DFT results

(Si2O)≡Si• + S near the interface of HfO₂/SiO₂ on Si(001), 0.5 Å into the Si from interface 4, the lower (001) face of Si against SiO2 by r²SCAN (remark: one site in one model; the site was built around H, so may be tight; a lower structure may be missing; its depth differs with its charge; not checked against measurements) => passivation reaction energy (negative if exothermic) exchanging atoms with orthorhombic S8 (Fermi level at mid-gap of Si) -1.50 eV, passivation ΔE (exothermic negative) for reaction with H₂S giving off H₂, Fermi level at gap center of silicon -1.22 eV